DFT results

| Formula | Space group | System | Method | Remark | Result | experiment |
|---|---|---|---|---|---|---|
| CsLaAl2Ge2 | Pmm2 | +1.2% biaxial strain in the (001) plane | GGA-PBE | - | a 4.406 angstrom; lattice constant b 5.080 angstrom; c 7.632 angstrom; ρ$_{calc}$ 4.579 g/cm^3; average nearest-neighbor distance 2.830 angstrom; smallest first-neighbour distance of aluminum 2.440 angstrom | - |
| Ta$_3$WC$_4$ | P$\bar{1}$, #2 | C2/m order with 42% unlike pairs | RPBE | doubtful: it includes the strain energy of another functional's geometry | energy relative to the C2/m ordering with 46% unlike pairs 2.517 meV atom⁻¹ | - |
| normal spinel NiAl$_2$O$_4$ | - | -0.75% uniaxial strain along [110] | GGA-PBEsol | - | largest on-site spin moment 1.561 μB; strain energy per atom 0.272 meV atom⁻¹; axial stress under uniaxial loading (tensile positive) -1.139 GPa | - |
| TiO$_2$ | P6$_2$22, #180 | - | HSE06 hybrid DFT | - | computed bandgap 4.88 eV | TiO2 (phase not stated): band gap = 3.0 eV (298 K) |
| ZrMoCN | R3m, #160 | - | PET-OMAD-S (machine-learned potential) | - | average volume per atom 11.0 Å3/atom | - |
| PHF$_2$ | P2$_1$2$_1$2$_1$, #19 | at 1.5 GPa | HSE06@PBE | - | computed bandgap 3.87 eV | - |
| ordered Hf$_{0.25}$Ti$_{0.75}$O$_2$ | Cmmm, #65 | -1.5% biaxial strain in the (010) plane | GGA-PBE | - | harmonic mean of the directional hole effective masses 2.608 m_0; strain energy per atom 9.526 meV atom⁻¹; average in-plane stress (tensile positive) -9.438 GPa | - |
| HgBe3S3Se | P3m1 | - | GGA-PBE | - | formation enthalpy -0.64 eV per atom | - |
| In$_4$Al$_3$P$_3$As$_4$ | R3m, #160 | - | PET-OMat-S (machine-learned potential) | - | bulk modulus 60 GPa | - |
| ordered Mg$_{0.5}$Cd$_{0.5}$Te | P3m1, #156 | - | r2SCAN+D3(BJ) | - | average volume per atom 33.8 Å3/atom | - |
| VNb3N4 | R-3m | at 15 GPa | r2SCAN meta-GGA | - | electronic DOS in a window of about ±0.2 eV centered on the Fermi energy 0.531 states/eV per atom | - |
| Mg$_2$TlIn | F$\bar{4}$3m, #216 | - | r2SCAN meta-GGA | - | average volume per atom 24.8 Å3/atom | - |
| ramsdellite MnO$_2$ | Pnma, #62 | +3% biaxial strain in the (001) plane, other dimensions held | PBE+U | - | computed minimum direct band gap 1.626 eV | unstrained MnO2 (β, P42/mnm): band gap = 0.26 eV |
| NbMo | Pm-3m | - | GGA-PBEsol | without LO-TO splitting | highest phonon wavenumber at q = 0 (without LO–TO splitting) 258 1/cm | - |
| HfWCSn | R3m, #160 | - | r2SCAN meta-GGA | doubtful: it includes the strain energy of another functional's geometry | formation enthalpy -0.26 eV per atom | - |
| TiMoTe$_4$ | P$\bar{6}$m2, #187 | on the lattice of WMoTe4 | rev-vdW-DF2 | - | electronic DOS in a window of about ±0.2 eV centered on the Fermi energy 0.400 states/eV per atom | - |